Simulation summary

HSE06 on r2SCAN geometries predicts that an O atom (bonded to 3 In at 2.03 to 2.28 Å) in InGaZnO4 (amorphous, quench rate = 270 K/ps) (quenched, defect-free, sample ID 8) (remark: such values missed their lab check; a learned potential made the glass) has a C_Q(¹⁷O) of -3.73 MHz.